Calculated properties

Calculations on Li₄FeTaO₆ [C2] with r2SCAN+U yield a Ta–O nearest-neighbor distance of 1.99 Å, a Fe–O nearest-neighbor distance of 2.01 Å and a Li–O nearest-neighbor distance of 2.07 Å.
Calculations on TaVB [Pnma] with r2SCAN yield a V–B nearest-neighbor distance of 2.26 Å and a Ta–B nearest-neighbor distance of 2.42 Å.
With r2SCAN, we obtain for Y₂ScAuN [P4/mmm] a Sc–N nearest-neighbor distance of 2.13 Å, an Y–N nearest-neighbor distance of 2.41 Å and an Y–Au nearest-neighbor distance of 3.22 Å.
With r2SCAN, we obtain for AgTa₂F₁₁ [Ibam] a Ta–F nearest-neighbor distance of 1.89 Å and an Ag–F nearest-neighbor distance of 2.44 Å.
Calculations on ScTiCu₄Al₂ [P4/mmm] with r2SCAN yield a Cu–Al nearest-neighbor distance of 2.58 Å, a Ti–Cu nearest-neighbor distance of 2.58 Å and a Sc–Cu nearest-neighbor distance of 2.67 Å.
Calculations on BaAu₄In₂Al [R3̄m] with r2SCAN yield an Au–Al nearest-neighbor distance of 2.70 Å, an Au–In nearest-neighbor distance of 2.71 Å and a Ba–Au nearest-neighbor distance of 3.49 Å.
With r2SCAN, we obtain for LuAg5F8 [I-4] a Lu–F nearest-neighbor distance of 2.21 Å and an Ag–F nearest-neighbor distance of 2.36 Å.
Calculations on AgNb(AsO₄)₂ [P3̄m1] with r2SCAN yield an As–O nearest-neighbor distance of 1.63 Å, a Nb–O nearest-neighbor distance of 1.96 Å and an Ag–O nearest-neighbor distance of 2.64 Å.